Calculated properties

According to BLYP, Ti4Pt3NiSi8 (space group Pm, no. 6) (remark: doubtful: it includes the strain energy of another functional's geometry) has an E_form of -0.31 eV atom⁻¹.